Simulation summary

r²SCAN+rVV10 predicts that germanium substituting for tantalum in trirutile-type MgTa2O6 (substitution level 1/8) has a ΔE_sub of 7.01 eV.
GGA-PBEsol predicts that gallium substituting for gold in CrPt6Au (P4/mmm) (substitution level 1/4) (remark: doubtful) has a net spin magnetisation per cell of 8.103 μ_B.
GGA-PBEsol predicts that the (001) facet of orthorhombic RhGe (12.9-Å-thick slab) has a WF of 4.62 eV.
MACE-MPA-0 (machine-learned potential) predicts that the (100) facet of RhAl8 (I4/mmm) (12.6-Å-thick slab) has a surface energy σ of 0.92 J m⁻².
r²SCAN predicts that TaCo4Ga3 (I4/mmm) has an enthalpy of formation of -0.28 eV atom⁻¹.
PET-OMAD-S (machine-learned potential) gives In2GaP2Sb (Cm) a volume per atom of 26.2 Å³ per atom.
rev-vdW-DF2 gives Sb substituting for Si in Mg2Si (Fm-3m) (1 in 16) (remark: doubtful: it includes the strain energy of another functional's geometry) a ΔE_sub of -0.39 eV.
r²SCAN+SOC predicts that antiperovskite La3InO has a DOS within ~0.4 eV of E_F of 0.667 states/eV per atom.